formula	method	remark	F-C distance in the transition state (breaking bond) [Å]	magnitude of the transition state's imaginary frequency (rigid slab) [cm-1]	net Bader charge on the adsorbate in the transition state [e]	zero-point correction to the forward barrier [eV]
F-transfer step from adsorbed CF4 to the Pt(111) surface, CF4* → CF3* + F*	rev-vdW-DF2	the program warned about an electronic state	2.13	245	-0.34	-0.08